Simulation summary

At the r2SCAN-D4/SMD//B3LYP-D4 level, the Si-Ge bond-breaking step in wet etching of SiGe (modeled by the Si(GeH$_3$)(OH)$_2$-GeH$_3$ cluster) by liquid water (1 extra explicit H2O, pure water with no added etchant, direct, adduct-free) (remark: this method missed its lab check) shows a free energy of the pre-reaction complex with respect to the isolated reactants at 25 °C of 6.9 kJ/mol, a free energy of activation for the first step (Si–O bond formation with Si–Ge bond scission and H transfer) measured from the separated reactants at 25 °C of 79.6 kJ/mol, a free energy at 25 °C of the bond-cleaved intermediate with a new group on the centre, relative to the isolated reactants of 71.4 kJ/mol, a Gibbs free energy change from the isolated reactants to the second transition state (hydrogen transfer) at 25 °C of 72.0 kJ/mol and a relative Gibbs energy of the post-reaction complex (25 °C, separated reactants as zero) of -82.6 kJ/mol.